Computed values

We ran r2SCAN+rVV10 on yttrium(III) telluride (Y2Te3) (P-1, no. 2) and found that its energy separation ΔE to the next valence band is 0.00 eV.